Within r²SCAN+rVV10, La₂SiO₅(100) covered by Ti(0001) is found to have a shortest distance across of 2.00 Å and an interface dipole of 3.53 eV. Ni(111) on ZnWO4(010) (wolframite structure) was studied in r²SCAN+rVV10 (remark: this method failed a lab check: a work of adhesion's change between two substrates), where its work of separation equals 1.13 J/m², its work of adhesion (at most twice the metal's surface energy) equals 1.13 J/m² and its contact angle equals 123 degrees.